Simulation summary

1. Co$_{2}$Ni$_{3}$In (#156): r²SCAN volume 12.7 Å³ per atom
2. Nb$_{12}$MnIr$_{3}$ (#202): r²SCAN (remark: the magnetic order is undecided) net moment 0.00 μB per atom
3. Y$_{3}$BiO$_{6}$ (#206): r2SCAN+rVV10 energy of formation -3.25 eV per atom
4. Si$_{9}$CO$_{20}$ (#82): PBE0 density 2.31 g/cm³, energy above competing phases 53 meV/atom
5. CaAgTe$_{2}$ (#1): r²SCAN volume 29.5 Å³ per atom
6. Na5ReO6 (C2/m): r2SCANh net moment 0.00 μB per atom
7. cristobalite-type BPO$_{4}$: G0W0@r2SCAN least direct gap by G0W0 from r2SCAN 11.52 eV, excess of the least direct gap over the band gap by G0W0 from r2SCAN 0.26 eV
8. LiAgF4 (C2/c), species: F2: r²SCAN mean energy to give off all its F2 5.53 eV per molecule, mass that it can give off as F2 39.8 %
9. MgO (#205): r²SCAN net moment 0.00 μB per atom
10. Li3YMn2Zr2N6 (Cm): r²SCAN volume 11.4 Å³ per atom
11. Ni$_{3}$Pd$_{4}$Ga (#229), double counting: fixed, bands: r2scan, kelvin: 600: r2SCAN+DMFT at 600 K with a fixed double counting, paramagnetic paramagnet's gap by DMFT 0.0 eV, paramagnet's largest lasting local moment along one axis by DMFT 0.50 μB, largest instantaneous local moment along one axis by DMFT 1.03 μB
12. CuGeO3 (Pnma): r2SCAN+U largest atomic moment 0.70 μB, magnetisation 0.00 T, lead of parallel spins over the best other order -32 meV per magnetic atom
13. LiNi$_{4}$O$_{8}$ (#216): r²SCAN largest atomic moment 0.27 μB, magnetisation 0.09 T, size of the spin polarisation at Fermi level 100 %, lead of parallel spins over the best other order 4 meV per magnetic atom
14. GaAlGeO$_{5}$ (#2), treated as non-magnetic: r2SCAN+U density 5.11 g/cm³
15. Zr$_{3}$Ti$_{2}$Mn$_{3}$ (#191), treated as non-magnetic: r²SCAN volume 16.2 Å³ per atom
16. Eu$_{2}$Co$_{4}$GeP$_{3}$ (#99): r²SCAN bulk modulus 83 GPa
17. SrAgAs (P63/mmc): r2SCAN+rVV10 energy of formation -0.92 eV per atom
18. Ti$_{2}$(CN$_{2}$)N$_{2}$ (#71): r2SCAN+rVV10 net moment 0.00 μB per atom
19. MoAu$_{5}$P$_{4}$ (#2): r2SCAN+rVV10 energy of formation 0.00 eV per atom
20. MnO$_{2}$ (#60), (100)-oriented surface: r2SCAN+U surface energy 1.46 J/m²
21. Nb$_{3}$Mn$_{3}$Si$_{2}$B (#189): r²SCAN shear modulus 131 GPa, Young's modulus 293 GPa
22. ZnBe$_{4}$Te$_{5}$ (#131): r2SCAN+rVV10 energy of formation -0.36 eV per atom
23. Al$_{2}$B (#140): a learned potential, on a structure that the potential relaxed and DFT didn't volume by a learned potential, on a structure that it relaxed and DFT didn't 12.05 Å³ per atom, formation energy by a learned potential, on a structure that it relaxed and DFT didn't 0.262 eV per atom, energy above rivals by a learned potential, on a structure that it relaxed and DFT didn't 295 meV per atom
24. CaBe4CN2 (P4/mmm): HSE computed band gap 2.21 eV
25. CN2S2Cl2 (P21/m): HSE computed band gap 1.84 eV
26. CrMoO$_{3}$ (#161), (11$\bar{2}$0)-oriented surface: r²SCAN surface energy 1.64 J/m²
27. NbVAsP (#11): r²SCAN energy of formation -0.82 eV per atom
28. Zr$_{4}$C$_{3}$ (#12): r²SCAN volume 15.0 Å³ per atom
29. GaZrO4 (P21/c): r²SCAN largest atomic moment 0.56 μB, magnetisation 0.00 T, lead of parallel spins over the best other order -4 meV per magnetic atom
30. CrThS$_{3}$ (#62): HSE computed least direct gap 2.10 eV
31. MgRu$_{6}$Si$_{5}$ (#71): r²SCAN density 8.50 g/cm³, energy above competing phases -24 meV/atom, cohesive energy 5.87 eV/atom, states at Fermi level 0.21 per eV per atom
32. Zn3Sb2P4 (Pna21): r2SCAN+rVV10 net moment 0.00 μB per atom